{"compound": "In4SbS8", "space_group": "Cm", "method": "HSE", "calculated bandgap [eV]": 0.2}
{"compound": "Fe8GaGe2", "space_group": "Immm", "method": "r²SCAN", "average Bader volume of Fe [Å3]": 12.0, "average Bader volume of Ga [Å3]": 13.0, "average Bader volume of Ge [Å3]": 16.1}
{"compound": "Pd5In", "space_group": "C2/m", "method": "r²SCAN", "ratio of absorption cross-section to particle volume for a small sphere suspended in water at wavelengths of 400 to 700 nm [μm²/μm³]": 19, "ratio of absorption cross-section to particle volume for a small sphere suspended in water at wavelengths of 700 to 1350 nm [μm²/μm³]": 4.4}
{"compound": "Fr2TmAgCl6", "space_group": "Fm-3m", "method": "r2SCAN+rVV10", "nearest-neighbour Tm–Cl distance [Å]": 2.58, "nearest-neighbour Ag–Cl distance [Å]": 2.72, "nearest-neighbour Fr–Cl distance [Å]": 3.75}
{"compound": "Ta2SeS2", "space_group": "P2_1/m", "method": "r²SCAN", "reflectance at 450 nm [%]": 36, "reflectance at 550 nm [%]": 35, "reflectance at 633 nm [%]": 31, "reflectance at 650 nm [%]": 30}
{"compound": "C12H12CdI2N2", "space_group": "C2/c", "method": "r2SCAN + spin-orbit coupling", "spin-splitting energy ΔE (VB) [meV]": 0.00, "VB spin-splitting coefficient α [eV Å]": 0.00, "conduction-electron spin splitting [meV]": 0.00, "coefficient α of the linear-in-k spin splitting in the conduction band [eV Å]": 0.00}
{"compound": "Nb3Ga2", "space_group": "P4/mbm", "method": "r²SCAN", "unscreened Drude plasma energy [eV]": 3.71, "minimum unscreened plasma energy over polarizations [eV]": 3.13, "lowest plasmon frequency [eV]": 19.20, "opaque-surface solar absorptance α_sol [%]": 45, "visible light transmittance of a 10 nm film [%]": 23, "energy width ΔE of the hyperbolic window [eV]": 0.00}
{"compound": "Ba2Mg5In3", "space_group": "P-4m2", "method": "r²SCAN", "main component V_zz of the EFG tensor at Ba [×10²¹ V/m²]": -3.49, "asymmetry parameter η of the Ba EFG tensor": 0.87, "magnitude of C_Q(Ba) [MHz]": 19.9, "highest-frequency Ba NQR line [MHz]": 11.2}